According to r2SCAN molecular dynamics, the recoil ejection of SiF from the surface of bare p(2×2) buckled-dimer (100) surface of silicon modified by adding 0.8 HF per square nanometer (8.317 eV of recoil energy imparted along the outward normal to the entire SiF moiety, attached via 3 Si–Si bonds with its Si lying 1.49 Å beneath the topmost atom, 1.18 nm² simulation cell, 0 K, single run) has a magnetic moment within the SiF's atomic spheres (at 103.3 fs) of 0.17 μB, a magnetic moment within the SiF's atomic spheres (at 130.3 fs) of 0.22 μB and a magnetic moment within the SiF's atomic spheres (at 161.8 fs) of 0.27 μB.